First-principles data

Formula	Space group	System	Functional	Result
Si4C3Ge	P-4m2	neutral Si vacancy (next to 4 C), 32-atom cell	GGA-PBE	density of states within about 0.4 eV of the Fermi level 0.172 states/eV per atom
Mg3Ru2	P4132	-	GGA-PBEsol	density of states within about 0.4 eV of the Fermi level 0.527 states/eV per atom
TiRh3	Pm-3m	neutral vacant rhodium site, 32-atom cell	GGA-PBE	density of states within about 0.4 eV of the Fermi level 0.937 states/eV per atom
FePtNi6	Fm-3m	copper substitutional on iron, 1 in 4	r2SCAN meta-GGA	density of states within about 0.4 eV of the Fermi level 0.843 states/eV per atom; spin polarisation near the Fermi level -61.59 %; net spin moment of the cell 26.83 μB; largest spin moment on one atom 3.228 μB
ordered Zr0.2Ti0.8N	R-3m	boron substitutional on nitrogen (site 1 of 3), 1 in 20	GGA-PBEsol	density of states within about 0.4 eV of the Fermi level 0.373 states/eV per atom
Ta2NbWO8	Pmmm	-	DFT-LDA	density of states within about 0.4 eV of the Fermi level 0.420 states/eV per atom
CaAu2Cd	Fm-3m	Ag substituting for Au, 1 in 16	GGA-PBEsol	density of states within about 0.4 eV of the Fermi level 0.364 states/eV per atom
NiAs-type RhTe	-	neutral interstitial nitrogen, 32-atom cell	GGA-PBE	density of states within about 0.4 eV of the Fermi level 0.617 states/eV per atom
LiMg2Pt	R-3m	neutral magnesium-on-platinum antisite defect, under +2% of biaxial strain in the (111) plane, 32-atom cell	GGA-PBE	density of states within about 0.4 eV of the Fermi level 0.365 states/eV per atom
HfSeTe	Cm	-	PBE+D3(BJ)	density of states within about 0.4 eV of the Fermi level 0.219 states/eV per atom
fluorite-type NbH2	Fm-3m	F substituting for H, 1 in 16	r2SCAN meta-GGA	density of states within about 0.4 eV of the Fermi level 0.304 states/eV per atom
hP12-WB2	-	neutral vacant boron site (site 3 of 3), 48-atom cell	r2SCAN+rVV10	density of states within about 0.4 eV of the Fermi level 0.267 states/eV per atom
TiMo3N4	P-3m1	sulfur substitutional on nitrogen (next to 3 Mo and 3 Ti), 6.25% S	DFT-LDA	density of states within about 0.4 eV of the Fermi level 0.397 states/eV per atom
Ti6InAlC2	P4/mmm	-	GGA-PBE	density of states within about 0.4 eV of the Fermi level 0.661 states/eV per atom
Pt2HgSe3	P-3m1	-	SCAN	density of states within about 0.4 eV of the Fermi level 0.167 states/eV per atom
Ti4CN3	Pmmm	oxygen substitutional on nitrogen (site 2 of 2), 8.33% O	GGA-PBEsol	density of states within about 0.4 eV of the Fermi level 0.380 states/eV per atom